DFT results

Within r2SCAN+U, B2 Fe1 O6 Sn1 (No. 2) is found to have an electrons per atom (filled shells, Fe 3d) of 6.2, a band centre from the valence band top (filled shells, Fe 3d) of -3.22 eV, an electrons per atom (filled shells, Sn 5s) of 0.7, a band centre from the valence band top (filled shells, Sn 5s) of -9.03 eV, an electrons per atom (filled shells, Sn 5p) of 0.9 and a band centre from the valence band top (filled shells, Sn 5p) of -6.62 eV.